Simulation summary

Task: estimate the PBEsol result for ordered In0.6Al0.2Ga0.2Sb0.2As0.8 (#8).
Answer: alloy formation enthalpy from the Cm parent compounds In3Ga2SbAs4 and In3Al2SbAs4 -2.624 meV atom⁻¹